First-principles data

We ran r2SCAN on layered hexagonal (held flat) GaN with Sr on 4.17% of the cation sites and Ti on 4.17% of the cation sites (stress-free, one quasi-random Ga44Sr2Ti2N48 cell) (remark: the same calculation in HSE06 missed its lab check) and found that its calculated energy band gap (counting any defect levels) is 1.80 eV.
We ran HSE06 on r2SCAN+rVV10 geometries on rock salt Al0.75Sc0.25N with As on 2.08% of the anion sites (stress-free, one quasi-random Al36Sc12N47As cell) (remark: this method missed its lab check) and found that its calculated energy band gap (counting any defect levels) is 2.62 eV.
We ran HSE06 on r2SCAN+rVV10 geometries on polar orthorhombic (Pca21) ZrO2 with Zn on 3.12% of the cation sites and compensating vacancies on 1.56% of the O sites ((001) film, -2% biaxial strain, one Zr31ZnO63 SQS) (remark: not checked against measurements) and found that its calculated energy band gap (counting any defect levels) is 5.08 eV.
When Sc+P co-substituted Hf0.5Zr0.5O2 with the tetragonal P42/nmc structure (cation-site fractions: 9.38% Sc, 9.38% P) (no applied stress, one SQS realization with cell contents Hf13Zr13Sc3P3O64) is calculated with HSE06 (remark: not checked against measurements; the tetragonal cell is distorted, and is tetragonal only on average), the calculated energy band gap (counting any defect levels) is 5.69 eV.
When Hf0.5Zr0.5O2 in the tetragonal P42/nmc structure with Ba replacing 3.12% of the cations, charge-balanced by vacancies on 1.56% of the O sites (in-plane lattice fixed to the polar phase's (001) plane at +1% biaxial strain, most stable orientation of this phase, one Zr16Hf15BaO63 special quasirandom structure) is calculated with HSE06 on r2SCAN+rVV10 geometries (remark: not checked against measurements; the tetragonal cell is distorted, and is tetragonal only on average), the calculated energy band gap (counting any defect levels) is 5.73 eV.
When Cd-doped wurtzite ZnS with Cd on 4.17% of cation sites (stress-free, single Zn46Cd2S48 special quasirandom structure, lowest-barrier path found without constraints for polarization reversal in 48 formula units) is calculated with HSE06 on r2SCAN+rVV10 geometries, the calculated energy band gap (at the transition state) is 3.40 eV.
When polar orthorhombic (Pca21) Hf0.5Zr0.5O2 with Gd on 12.5% of the cation sites and compensating vacancies on 3.12% of the O sites (in-plane lattice fixed to the polar phase's (001) plane at 0% biaxial strain, most stable orientation of this phase, one Hf14Zr14Gd4O62 special quasirandom structure) is calculated with PBEsol (remark: not checked against measurements; 4f levels left out), the calculated energy band gap (counting any defect levels) is 3.73 eV.
When Hf0.5Zr0.5O2:(Mg,W) in the polar Pca2₁ phase, on 3.12% and 3.12% of cation sites respectively (no applied stress, one SQS realization with cell contents Hf15Zr15MgWO64) is calculated with HSE06 on r2SCAN+rVV10 geometries (remark: not checked against measurements), the calculated energy band gap (counting any defect levels) is 3.85 eV.
When Be-Hf co-doped wurtzite AlN with 25% Be and 25% Hf on the cation sites (stress-free, single Al24Be12Hf12N48 special quasirandom structure, lowest-barrier path found without constraints for polarization reversal in 48 formula units) is calculated with HSE06 on r2SCAN+rVV10 geometries, the calculated energy band gap (at the transition state) is 3.19 eV.
We ran HSE06 on r2SCAN+rVV10 geometries on zinc blende BeO doped with 33.3% Zn on the cation sites (no applied stress, one SQS realization with cell contents Be32Zn16O48) (remark: this method missed its lab check) and found that its calculated energy band gap (counting any defect levels) is 5.24 eV.
When polar orthorhombic (Pca21) Hf0.5Zr0.5O2 with La on 6.25% of the cation sites and Ta on 6.25% of the cation sites ((001) film at 0% biaxial strain, one quasi-random Hf14Zr14La2Ta2O64 cell, uniform polarization reversal with the polar and spacer layers swapping roles) is calculated with HSE06 on r2SCAN+rVV10 geometries, the calculated energy band gap (at the transition state) is 5.49 eV.
We ran r2SCAN+rVV10 on parallel bilayer GaS with AbbA BccB stacking (biaxial strain of -4%, stacking sequence read from the bottom up, capital letters denote anions) (remark: not checked against measurements) and found that its calculated energy band gap is 2.67 eV.
We ran LDA on antipolar orthorhombic (Pbca) HfO2 with Sr on 6.25% of the cation sites and Ta on 12.5% of the cation sites (stress-free, one quasi-random Hf26Ta4Sr2O64 cell) (remark: not checked against measurements) and found that its calculated energy band gap (counting any defect levels) is 2.98 eV.
When zb-ZnO:Ce with Ce on 4.17% of cation sites and compensating cation vacancies on 4.17% (no applied stress, one SQS realization with cell contents Zn44Ce2O48) is calculated with HSE06 on r2SCAN+rVV10 geometries (remark: this method missed its lab check), the calculated energy band gap (counting any defect levels) is 2.61 eV.
When polar orthorhombic (Pca21) HfO2 with Lu on 6.25% of the cation sites and compensating vacancies on 1.56% of the O sites ((111) film, in-plane biaxial strain -2%, a single quasi-random Hf30Lu2O63 configuration, best (lowest) unconstrained path found for reversing P in 32 f.u.) is calculated with HSE06 on r2SCAN+rVV10 geometries, the calculated energy band gap (at the transition state) is 5.52 eV.
When an antiparallel-oriented AlS bilayer (GaSe-type), AbbA-CbbC (stacking sequence read from the bottom up, capital letters denote anions) is calculated with HSE06 on r2SCAN+rVV10 geometries (remark: not checked against measurements), the calculated energy band gap is 2.60 eV.
When cubic zinc-blende ZnO with 25% of the cations substituted by Na and 25% by Sc (no applied stress, one SQS realization with cell contents Zn24Na12Sc12O48) is calculated with HSE06 on r2SCAN+rVV10 geometries (remark: this method missed its lab check), the calculated energy band gap (counting any defect levels) is 2.51 eV.
We ran HSE06 on r2SCAN+rVV10 geometries on ZrO2:(Ca,Nb) in the polar Pca2₁ phase, on 6.25% and 12.5% of cation sites respectively (stress-free, single Zr26Nb4Ca2O64 special quasirandom structure, collective polarization reversal through the nonpolar tetragonal intermediate) and found that its calculated energy band gap (at the transition state) is 4.63 eV.
When polar orthorhombic (Pca21) HfO2 with Sr on 3.12% of the cation sites, compensating vacancies on 1.56% of the O sites and uncompensated vacancies on 1.56% of the O sites (stress-free, one quasi-random Hf31SrO62 cell, lowest unconstrained path found for polarization reversal in 32 formula units) is calculated with HSE06 on r2SCAN+rVV10 geometries, the calculated energy band gap (at the transition state) is 2.64 eV.
We ran HSE06 on r2SCAN+rVV10 geometries on ferroelectric orthorhombic ZrO2 (space group Pca21) with 1.56% of the anion sites occupied by Se (stress-free Zr32O63Se supercell, lowest-barrier unconstrained polarization reversal pathway found in 32 f.u.) and found that its calculated energy band gap (at the transition state) is 4.05 eV.
We ran HSE06 on r2SCAN+rVV10 geometries on Ca-doped wurtzite Zn0.67Mg0.33O with Ca on 16.7% of cation sites (σ = 0, Zn24Mg16Ca8O48 SQS (one configuration), homogeneous P reversal, wurtzite → h-BN-like → inverted wurtzite) and found that its calculated energy band gap (at the transition state) is 3.57 eV.
When non-polar orthorhombic (Pbcn) ZrO2 with Se on 3.12% of the anion sites (Zr32O62Se2 supercell, zero stress) is calculated with HSE06 on r2SCAN+rVV10 geometries (remark: not checked against measurements), the calculated energy band gap (counting any defect levels) is 4.37 eV.
When monoclinic (P21/c) Hf0.75Zr0.25O2 with Y on 12.5% of the cation sites and compensating vacancies on 3.12% of the O sites (stress-free, one quasi-random Hf21Zr7Y4O62 cell) is calculated with HSE06 on r2SCAN+rVV10 geometries (remark: not checked against measurements), the calculated energy band gap (counting any defect levels) is 5.14 eV.
We ran HSE06 on r2SCAN+rVV10 geometries on Li-Al co-doped wurtzite ZnO with 8.33% Li and 8.33% Al on the cation sites (stress-free, single Zn40Li4Al4O48 special quasirandom structure, lowest-barrier path found without constraints for polarization reversal in 48 formula units) and found that its calculated energy band gap (at the transition state) is 2.69 eV.